First-principles data

[GGA-PBEsol] dinickel boride (Ni₂B) (I4/mcm), neutral vacant Ni site (Va_Ni), 24-atom host supercell: mean density of states in a window of roughly ±0.4 eV centred on E_F = 0.617 states/eV per atom
[MS2] layered hexagonal aluminium nitride: calculated widest DOS gap near the Fermi level E_F = 3.490 eV, calculated energy gap between occupied and unoccupied states = 3.490 eV [observed: AlN (phase not stated): band gap = 6.2 eV (extrapolated to 0 K, Varshni fit)]
[DFT-LDA] FeMn (Pm-3m): unit cell dimension a = 2.741 angstrom, calculated density = 8.929 g/cm^3, nearest-neighbor distance averaged over all atoms = 2.374 angstrom, shortest nearest-neighbor distance = 2.374 angstrom
[DFT-LDA] rutile stannic oxide (P4₂/mnm), neutral interstitial H (Hᵢ), biaxially strained by +3% in the (001) plane, supercell of 24 atoms, oxygen-rich: formation energy = 0.06 eV
[GGA-PBE] AlGaIn₄As₅P (Cm): formation energy per atom = -0.28 eV per atom
[GGA-PBE] LiOH, neutral Li vacancy in a sheet, 24-atom cell: work function = 5.04 eV
[GGA-PBE] IrO2 (P42/mnm), (100) surface, 6.7 Å film (remark: doubtful: it includes the strain energy of another functional's geometry): surface formation energy = 1.98 J/m2
[GGA-PBEsol] B₁₂AsP (R3m), C on the B site (C_B) (site 1 of 4), 1 of 48 replaced: calculated widest DOS gap near the Fermi level E_F = 2.213 eV, calculated energy gap between occupied and unoccupied states = 0.000 eV
[PET-OMat-S (machine-learned potential)] Hf₂Se₃Te (P3m1), Sb on the Se site (Sb_Se) (site 2 of 3), 1 of 12 replaced (remark: doubtful: it includes the strain energy of another functional's geometry): substitution energy = 2.50 eV
[GGA-PBE] fluorite-type LuH2 (Fm-3m), (110) surface, 7.1 Å film: mean density of states in a window of roughly ±0.2 eV centred on E_F = 0.265 states/eV per atom
[GGA-PBE] W₂Mo₂ZrHf (Imm2): calculated density = 12.47 g/cm^3, nearest-neighbor distance averaged over all atoms = 2.840 angstrom, unit cell dimension a = 5.359 angstrom, length of lattice vector b = 5.412 angstrom, cell parameter along the c axis = 7.613 angstrom, average distance from W to its 6 nearest neighbors = 2.697 angstrom
[GGA-PBEsol] Al₄CuRu (P4/mmm): volume = 16.2 Å3/atom
[GGA-PBEsol] TaHf₂C₃ (C2/m), (100) slab, 13.6 Å slab: surface formation energy = 1.86 J/m2
[SevenNet-l3i5 (machine-learned potential)] Hf2SiGeO8 (C222): v_t (polycrystal) = 3.047 km/s, Debye temperature from elastic constants = 445.1 K
[GGA-PBEsol] elemental silicon clathrate VIII, substitutional P dopant (P_Si) (site 2 of 4), x_P = 4.35% (remark: doubtful): total spin moment per cell = 0.481 μ_B, largest local magnetic moment (spin contribution) = 0.013 μ_B
[HSE] NbTaLi₂O₆ (C2): calculated band-gap energy = 5.36 eV